Computed values

GaInZnO4 in R3m, #160, zirconium substitutional on zinc (ZrZn), ordered host, 1×10²⁰ defects per cm³ in charge state +2, excluding free-carrier scattering
functional: r2SCAN + T-matrix and Boltzmann transport
remark: this method missed its lab check on dopants that give free carriers; the real, disordered material conducts heat much less well
average inverse relaxation time for phonon-defect scattering at 1.5 THz (mass term only): 0.11 ns⁻¹

h-BN, complex formed by interstitial hydrogen and a beryllium substitutional on boron (H_i–Be_B), defect charge 0, Cs point symmetry, lattice constants taken from experiment
functional: RPBE
hydrogen–nitrogen bond distance in the defect center: 1.033 Å
H...N separation between the hydrogen of the defect and the closest acceptor it points towards: 2.35 Å

freestanding (011)-oriented ZrO2 thin film 8 cation layers thick, cut from the ferroelectric orthorhombic Pca2_1 phase, P ∥ c, 1 H2O(ads) per face and 1 H⁺ transferred (+ face → − face) per 38 Å² cell
functional: one-shot HSE06 on r2SCAN+rVV10 orbitals and geometries
remark: not checked against measurements; the bare film is only metastable; sensitive to the arrangement of H
ionization potential change ΔI compared with the bare slab (bulk valence band top to vacuum level, both faces averaged): 1.00 eV

Ta in Im-3m, #229, interstitial boron (B_i), B at the most stable site, with 6 Ta neighbors, α-rhombohedral boron reference
functional: PBEsol on rescaled r2SCAN geometries
remark: the same calculation in r2SCAN missed its lab check on heats of solution
E_sol (no ZPE): 0.21 eV

O vacancy near the SiO2/GaN interface, polar faces of GaN, 1.8 Å into the amorphous SiO2 from interface 2, the N face, (000-1), of GaN against SiO2, total charge +1, reaction: H in the O vacancy → the vacancy + H on a nearby anion
functional: DFT-r2SCAN
remark: one path at one site in one model; not checked against measurements
Ea,fwd: 1.40 eV
reverse reaction barrier: 0.86 eV
reaction energy (negative = exothermic): 0.53 eV

O-vacancy defect close to the Al2O3 (amorphous)/ZnO(11-20) heterointerface, 2.1 Å into the amorphous Al2O3 from interface 1, total charge +2, reaction: H in the O vacancy + H on a nearby anion → the vacancy + H2
functional: r2SCAN + harmonic transition-state theory
remark: one path at one site in one model; only one step of a longer route, starting from an intermediate; only H's modes are counted; no tunnelling; not checked against measurements
factor by which the reverse reaction is faster with hydrogen than with deuterium at 125 °C: 2.5
factor by which the reverse reaction is faster with hydrogen than with deuterium at 400 °C: 2.1

SnHCl + H2 → SnH2 + HCl (gas-phase protonolysis)
functional: r2SCAN-D4//ωB97X-D3(BJ)
molar reaction enthalpy ΔrH at T = 298 K: 132.2 kJ/mol

Rh(111) (clean surface), Cl atom (bonded to W; one of 2 alike) of intact adsorbed WCl6, adsorbed at a surface density of 1.01 × 10¹⁴ per cm²
functional: RPBE ΔSCF on r2SCAN+rVV10 geometries
remark: not checked against measurements; at best metastable, as a reacted form is lower; a charge-transfer final state, so the main line may lie higher
ΔBE(Cl 2p3/2) vs. Cl bonded to W in WCl6(g) (adsorbate-free surface work function Φ added): -3.05 eV